{"formula": "solid Ni(C6H14PSe2)2 (C6H14PSe2 has SMILES CC(C)P(=[Se])([Se-])C(C)C)", "case": "molecular crystal, space group P21/c, 2 formula units per primitive cell", "xc": "rev-vdW-DF2", "remark": "this method missed its lab check on differences between like compounds; melting and decomposition are ignored; this method overstates metal-organics' vapor pressures, on average over tenfold; a very soft mode may overstate the entropy and pressure; this functional's sublimation energies depend on the pseudopotentials", "base-10 logarithm of the vapor pressure in Pa at 25 °C": -10.1, "base-10 logarithm of the vapor pressure in Pa at 200 °C": 0.7, "base-10 logarithm of the vapor pressure in Pa at 250 °C": 2.4, "base-10 logarithm of the vapor pressure in Pa at 300 °C": 3.8, "subl. temp. (VP = 1 mmHg) [K]": 514}
{"formula": "zinc-blende Si₀.₅Ge₀.₅", "case": "substitutional iron on the silicon site (FeSi), alloy with ordered site occupancy, spin-only moment 4 μ_B at charge state 0, 5 μ_B at charge state -1", "xc": "DD-r²SCAN", "remark": "the spin is unsure", "transition level ε(0/-) measured from the VBM [eV]": 0.23, "transition level ε(0/-) measured down from the CBM [eV]": 0.87}
{"formula": "near-interfacial oxygen vacancy in the Al₂O₃/GaN(0001) system", "case": "Al₂O₃/GaN interface #1 (Ga-polar, (0001)), 3.6 Å on the amorphous Al₂O₃ side, bonded to 3 Al", "xc": "HISS", "remark": "one site in one model; a metastable level in HSE06; a lower structure may be missing; the same calculation in HSE06 missed its lab check", "ε(+2/+1) − E_VBM, GaN [eV]": 3.25}
{"formula": "gas-phase ion-pair formation e⁻ + Zr(NH2)(NMe2)2 → Zr(NH2)(NMe2)⁺ + NMe2⁻ + e⁻", "xc": "r²SCAN-D4//ωB97X-D3(BJ)", "remark": "not checked against measurements", "thermochemical threshold at 0 K [eV]": 9.03}
{"formula": "dissociative ionization of gaseous V(O)H₂ by electron impact to give rearranged VH₂⁺, neutral O and 2 outgoing electrons", "xc": "CCSD(T)//ωB97X-D3(BJ)", "remark": "not checked against measurements; a large triples correction", "thermochemical threshold at 0 K [eV]": 13.54}
{"formula": "a-Al₂O₃-coated a-InGaZnO₄", "case": "Ga atom (bonded to 5 O at 1.86 to 2.02 Å; 0.9 Å into the amorphous InGaZnO4 from the interface) in a stack", "xc": "HSE06 ΔSCF", "remark": "atoms' shifts narrowly missed their lab check; one small model of the interface", "Ga 2p core-electron binding energy shift (ΔCEBE), with the a-InGaZnO₄ interior average set to zero [eV]": -0.21}
{"formula": "polar orthorhombic (Pca21) Hf0.5Zr0.5O2 with Lu on 12.5% of the cation sites and compensating vacancies on 3.12% of the O sites", "case": "stress-free, one quasi-random Hf14Zr14Lu4O62 cell, single domain, axis 1 the long one and 3 along the polarization as counted from fluorite", "xc": "LDA", "remark": "not checked against measurements", "d31 [pm/V]": 4.6, "d32 [pm/V]": -3.8, "d15 [pm/V]": 4.9, "d24 [pm/V]": 14.7}
{"formula": "amorphous-phase InGaZnO₄", "case": "O atom (neighbours Zn at 1.90 Å (which has 4 O), Zn at 1.95 Å (3 O), Zn at 2.00 Å (4 O), Zn at 2.09 Å (5 O); 3.51 Å from the defect) at an O vacancy (charge +1; the missing O was bonded to 2 Ga and 1 Zn; nearest metals Ga at 2.3 Å, Zn at 2.7 Å, Ga at 3.2 Å, Ga at 3.3 Å and Zn at 3.5 Å)", "xc": "r²SCAN", "remark": "not checked against measurements; a learned potential made the glass; this form is never the stable one in HSE06", "A_iso(¹⁷O) [MHz]": -40.9, "¹⁷O HFC tensor principal value of least magnitude [MHz]": -28.4, "oxygen-17 principal hyperfine parameter A of intermediate magnitude [MHz]": -28.6, "largest-magnitude principal value of the ¹⁷O hyperfine tensor [MHz]": -65.6}